{"compound": "an O vacancy near the interface of amorphous ZrO2 on amorphous SiO2", "system": "1.2 Å into the amorphous ZrO2 from interface 1, total charge +1, reaction: H in the O vacancy → the vacancy + H on a nearby anion", "method": "HISS", "remark": "one path at one site in one model; an end point may not be fully relaxed; more than one step, with one saddle converged; the products have a lower arrangement; not checked against measurements", "ETS − EFS [eV]": 0.33}